Formula; Case; Functional; Mean distance to the nearest neighbour [Å]; Shortest distance from Ga to its first shell of neighbours [Å]; Longest distance from Ga to its first shell of neighbours [Å]
GaP (gallium phosphide); +4.5% shear strain between [110] and [001]; PBEsol; 2.333; 2.333; 2.376